La2NiGe2 (C2/m, No. 12); r²SCAN; density of states at the Fermi energy 0.69 per eV per atom
La2AgIrO6 (R-3, No. 148); r²SCAN; average spin moment per Ir atom including induced moments 2 μB
C11H17N3O4S (P-1); r²SCAN+rVV10; mean net atomic charge of C from Bader analysis 0.41 e; mean net atomic charge of H from Bader analysis 0.20 e; mean net atomic charge of O from Bader analysis -1.18 e; mean net atomic charge of N from Bader analysis -1.00 e; mean net atomic charge of S from Bader analysis -0.15 e
Mg5Ag4Ga (P4/mmm, No. 123); r²SCAN; mean net atomic charge of Mg from Bader analysis 1.55 e; mean net atomic charge of Ag from Bader analysis -1.56 e; mean net atomic charge of Ga from Bader analysis -1.52 e
Sr2Zn2Si (C2/m, No. 12); r²SCAN; interband ε2 at 0.5 eV 40; interband ε2 at 0.75 eV 22; interband ε2 at 1 eV 17; interband ε2 at 1.25 eV 19; interband ε2 at 1.5 eV 18; interband ε2 at 2 eV 14
HfZrRuIr (F-43m, No. 216); r²SCAN; net magnetization 0.2 μ_B/atom
Cd2Sn2AsP3 (C2, No. 5); r²SCAN + SOC; spin-orbit splitting energy Δ0 of the valence band 0.14 eV; spin-splitting energy ΔE (VB) 2 meV; spin-splitting parameter α of the valence band 0.39 eV Å; spin splitting of the conduction band 1 meV; spin-splitting coefficient α for conduction electrons 0.25 eV Å
La2Au4Sn3Ge (P-4m2, No. 115); r²SCAN; 4p-projected electron count per Ge site in the occupied bands 2.8; Ge 4p-band center vs. EF (occupied states) -3.41 eV
La4ZnSe3 (I4/mmm, No. 139); r²SCAN+rVV10; mean net atomic charge of La from Bader analysis 1.48 e; mean net atomic charge of Zn from Bader analysis -1.49 e; mean net atomic charge of Se from Bader analysis -1.48 e
TlPaOS2 (P4/mmm, No. 123); r²SCAN; closest Pa–O contact distance 2.09 Å; closest Pa–S contact distance 2.68 Å; closest Tl–S contact distance 3.40 Å
Sc2CuGe (P2_1/m, No. 11); r²SCAN; stiffness coefficient c46 -2.2 GPa
Ti4SiN3 (P6_3/mmc, No. 194); r²SCAN; bulk modulus K 232 GPa
LiPdF5 (C2/c, No. 15); r²SCAN shifted to the HSE06 gap; refractive index n at 589 nm for polarisation normal to (100) 1.78; refractive index for 589 nm light polarised parallel to the b-axis 1.78; refractive index nc at 589 nm 1.93
GaSe2 (Pm, No. 6); r²SCAN+rVV10 shifted to the HSE06 gap; refractive index for 589 nm light polarised parallel to the b-axis 2.74; real part of the refractive index at 589 nm with the electric field 35° off the a axis 2.86; n (λ = 589 nm, E at 48° to c) 3.44
Tl2Cu2NpS4 (C2/m, No. 12); r²SCAN shifted to the HSE06 gap; calculated E_onset − Eg 0.45 eV; photon energy at which the direct absorption coefficient reaches 10 μm⁻¹ 2.11 eV; absorption coefficient at 589 nm from direct transitions 9.5 per μm; η_max of an ideal 0.5 μm thick solar cell (direct transitions only) 18.5 %
YScZnAl (F-43m, No. 216); r²SCAN; ε1 at 633 nm 1.1; imaginary part of the dielectric constant at a wavelength of 633 nm 25